First-principles data

Crystal & System & Functional & Remark & Adsorption energy (negative if bound) [eV] \\
\hline
InMe3 adsorbed on α-cristobalite SiO2(101) with 4.9 Si-CH3 per nm² & coverage 0.61 per nm², intact & ωB97M-V//r2SCAN+rVV10 & not checked against measurements & -0.55 \\